With r2SCAN, we obtain for tetragonal AgCuMgGeTe4 (No. 82) a cell volume per atom of 30 A^3/atom.
Calculations on monoclinic Pb4Sn2TaSbO13 (No. 5) with r2SCANh yield a cell volume per atom of 14 A^3/atom.
With r2SCAN, we obtain for Mn2CoNi (Fm-3m) a cell volume per atom of 12 A^3/atom.
With r2SCAN+rVV10, we obtain for tetragonal Rb2BaSnTe4 (No. 121) a cell volume per atom of 39 A^3/atom.